Computed values

Q: What does ωB97M-V without VV10//ωB97X-D3(BJ) give for gaseous Al(SiH3) (name: (silyl)aluminium) (remark: not checked against measurements)?
A: The electronic contribution to the mean static polarizability is 12.1 Å^3.